Calculated properties

9R perovskite BaSiO3 by GLLB-SC -> computed band gap 6.76 eV
RuPb2 in I4/mcm by r2SCAN+SOC -> DOS within ~0.2 eV of E_F 0.829 states/eV per atom
VCr2 in I4/mmm by GGA-PBEsol -> C13 148.4 GPa, C33 466.9 GPa, C44 87.86 GPa, Poisson's ratio (Voigt–Reuss–Hill average) 0.309, aggregate compressional wave velocity V_P 7.427 km s⁻¹, polycrystalline transverse sound velocity 3.904 km s⁻¹
CsRb2InI6 in R3, using the CsRb2YI6 cell parameters by r²SCAN -> average nearest-neighbor distance 3.195 Å, In-site bond length averaged over the 6 nearest neighbours 2.961 Å
Sr2AsI in R-3m, uniaxial [1-100] strain of +3%, laterally clamped by HSE -> average nearest-neighbor distance 3.224 Å, min. I–1NN distance 3.593 Å, longest I–X distance (X = first-shell neighbor) 3.650 Å
SrCaHf2N4 in P4mm, (001)-plane biaxial strain: +0.8% by LC-ωPBE -> computed min. direct gap 7.663 eV
RbLi2SbBr6 in R-3, (0001)-plane biaxial strain: +0.8% by mBEEF -> elastic strain energy -0.131 meV/atom, half-trace of the in-plane stress tensor (compression negative) 0.098 GPa
LaCu2BiO2Se2 in P4mm, (100)-plane biaxial strain: +1.5% by GGA-PBEsol -> atomic volume 17.5 Å³/atom